Q: What does r2SCAN give for chrome carbide in P4/mbm, tetragonal?
A: The a is 5.208 Å, the c is 3.097 Å, the density ρ is 7.117 g/cm³, the mean nearest-neighbour (NN) spacing is 1.939 Å, the shortest center-to-vertex distance in the Cr coordination polyhedron is 2.114 Å and the longest center-to-vertex distance in the Cr coordination polyhedron is 2.202 Å.
When Cr3C2 (orthorhombic, Pnma) is measured, the density is 6.68 g/cm³ (theoretical density).